Simulation summary

Cl-terminated Ge(001)-(2×1) except at the reaction site, reaction SiH3Cl(g) → SiH3* + Cl* (dissociative adsorption) at the two atoms of one dimer (bare Ge and bare Ge), surface supercell of 2.56 nm² by transition-state theory on rev-vdW-DF2//r²SCAN+rVV10 (remark: r2SCAN+rVV10 missed its lab check on barriers) -> log10 of the number of barrier crossings per second per free site from the gas at 1 Torr, 300 °C 0.5, log10 of the number of barrier crossings per second per free site from the gas at 1 Torr, 400 °C 0.7, log10 of the number of barrier crossings per second per free site from the gas at 1 Torr, 500 °C 0.9, base-10 logarithm of the rate constant (s⁻¹) at 300 °C, with the adsorbed state as the initial state 5.8, base-10 logarithm of the rate constant (s⁻¹) at 400 °C, with the adsorbed state as the initial state 6.7, base-10 logarithm of the rate constant (s⁻¹) at 500 °C, with the adsorbed state as the initial state 7.4
hydroxylated α-cristobalite SiO2(101) (single silanols, 4.9 OH/nm²), reaction O-Zr(C5H5)(NMe2)2* + H2 → O-ZrH(C5H5)(NMe2)* + HNMe2 (co-reactant's ligand exchange; following O-H* + ZrCp(NMe2)3 → O-Zr(C5H5)(NMe2)2* + HNMe2; the grafted Zr is bonded to one O of the surface), simulation cell of area 1.63 nm² by transition-state theory on HSE06-D3(BJ)//r²SCAN+rVV10 with a ωB97M-V cluster correction (remark: r2SCAN+rVV10 missed its lab check on barriers) -> log10 of the number of barrier crossings per second per free site from the gas at 1 Torr and 100 °C -10.1, log10 of the number of barrier crossings per second per free site from the gas at 1 Torr and 200 °C -7.0, log10 of the number of barrier crossings per second per free site from the gas at 1 Torr and 300 °C -5.0, log10 of the number of barrier crossings per second per free site from the gas at 1 Torr and 400 °C -3.6